Simulation summary

r²SCAN+rVV10 run on YScO3 (100) [Pnma] on top of ZnGeP2 (110) [I-42d] finished: work of separation = 1.28 J/m², shortest distance across = 1.87 Å, interface dipole = -1.32 eV
r²SCAN+rVV10 run on TaN (10-10) [P-6m2] on top of TiNiSn (100) [F-43m] (remark: this method failed a lab check: work of separation) finished: work of separation = 2.09 J/m²
r²SCAN+rVV10 run on P4/nmm Ba2OTe(001) on Fm-3m HoN(100), fit 2 finished: work of separation = 0.465 J/m², shortest distance across = 3.17 Å, interface dipole = -0.245 eV
r²SCAN+rVV10 run on Fm-3m TiN(100) on P21/m MoTe2(001) finished: work of separation = 0.893 J/m², shortest distance across = 2.82 Å, contact potential = -1.91 eV
r²SCAN+rVV10 run on Y3Ge4 (001) [Cmcm] on top of Ag2BaSnS4 (010) [I222] (remark: this method failed a lab check: work of separation) finished: work of separation = 1.31 J/m²
r²SCAN+rVV10 run on Pn-3m Cu2O(110) on P4/nmm PbClF(001) finished: work of separation = 0.682 J/m², shortest distance across = 2.18 Å, interface dipole = 0.470 eV
r²SCAN+rVV10 run on TiGa3 (101) [I4/mmm] on top of ZnAl2S4 (111) [Fd-3m] (remark: this method failed a lab check: work of separation) finished: work of separation = 1.37 J/m²
r²SCAN+rVV10 run on Pm-3m LaZn(110) on Pm-3m NdZn(110) finished: work of separation = 2.10 J/m², shortest distance across = 3.15 Å, contact potential = -0.282 eV
r²SCAN+rVV10 run on BaO (100) [Fm-3m] on top of Cu3TaSe4 (110) [P-43m], coincidence cell 2 finished: work of separation = 0.807 J/m², shortest distance across = 1.83 Å, interface dipole = -2.20 eV
r²SCAN+rVV10 run on Ca (111) [Fm-3m] on top of Cu (111) [Fm-3m] finished: work of separation = 2.32 J/m², shortest distance across = 2.71 Å, contact potential = -1.74 eV
r²SCAN+rVV10 run on TiC (100) [Fm-3m] on top of CuAlO2 (11-20) [R-3m] (remark: this method failed a lab check: work of separation) finished: work of separation = 1.03 J/m²
r²SCAN+rVV10 run on GeSe (001) [Pnma] on top of BN (110) [F-43m] finished: work of separation = 0.437 J/m², shortest distance across = 2.23 Å, interface dipole = -0.646 eV